First-principles data

| compound | space group | theory | long-wavelength limit of the optical refractive index n<sub>∞</sub> | high-frequency relative permittivity | refractive index at a wavelength of 589 nm | birefringence in the long-wavelength limit | birefringence (λ = 589 nm) | direct-transition absorption onset at α = 1 × 10⁴ cm⁻¹ [eV] |
|---|---|---|---|---|---|---|---|---|
| NaPuVBr<sub>6</sub> | No. 163 | r2SCAN+U+rVV10 shifted to the HSE06 gap | 1.85 | 3.43 | 1.90 | 0.061 | 0.086 | 2.82 |